Calculated properties

Ba2FeWO6 (I4/mmm) by r2SCAN+U -> calculated density 7.44 g/cc, decomposition energy ΔE_d (compound minus competing phases) -51 meV/atom
AgCs₂AsCl₆ (No. 99) by r2SCAN+rVV10 -> calculated density 3.89 g/cc, cohesive energy E_c 3.05 eV atom⁻¹
Li₅SiN₃ (No. 44) by r2SCAN -> calculated density 2.30 g/cc, decomposition energy ΔE_d (compound minus competing phases) 35 meV/atom, cohesive energy E_c 3.85 eV atom⁻¹ [measured: Li5SiN3 (cubic, Ia-3): density 2.23 g/cm³]
TlNaS₂ (No. 43) by r2SCAN -> calculated density 5.00 g/cc, cohesive energy E_c 2.95 eV atom⁻¹